crystal  symmetry  theory  result
Hf4NiZn  P4/mcc  DFT-r2SCAN  plasma frequency 3.19 eV; rms Fermi velocity 2.43 ×10⁵ m/s; resistivity times mean free path 12.7 ×10⁻¹⁶ Ω m²; lowest plasma frequency 3.10 eV; highest plasma frequency 3.36 eV; resistivity times mean free path along best axis 10.9 ×10⁻¹⁶ Ω m²
ZnPdCl₆  P3̄1c  r2SCAN+rVV10  volume 22.4 Å³ per atom
CaBiCr₂O₈  F222  r2SCAN+U  net spin moment (with spin-orbit coupling) 0.99 μB per formula unit
Y₄AuTe₂S  P2/m  r2SCAN+rVV10  electrons per atom (filled shells, Y 4d) 2.2; band centre from the Fermi level (filled shells, Y 4d) -2.91 eV; electrons per atom (filled shells, Au 5d) 9.5; band centre from the Fermi level (filled shells, Au 5d) -5.37 eV; electrons per atom (filled shells, Te 5s) 1.6; band centre from the Fermi level (filled shells, Te 5s) -12.40 eV
K₂CdF₄  Pbam  DFT-r2SCAN  electron mass (along c) 0.54 m_e; electron mass (along b) 0.62 m_e; electron mass (along a) 0.67 m_e
YNpO4(OH)2  P-1  DFT-r2SCAN  elastic constant (C44) 42.6 GPa; elastic constant (C55) 59.5 GPa; elastic constant (C66) 26.2 GPa; elastic constant (C14) -18.9 GPa; elastic constant (C15) -17.7 GPa; elastic constant (C16) 4.7 GPa
Mg₃Ni₂Si₃  Cmcm  DFT-r2SCAN  reflectance (450 nm) 48 %; reflectance (550 nm) 51 %; reflectance (633 nm) 57 %; reflectance (650 nm) 58 %
Sr₂Ni₃ZnAs₄  P4̄m2  DFT-r2SCAN  interband ε2 (3 eV) 9.2; interband ε2 (5 eV) 8.2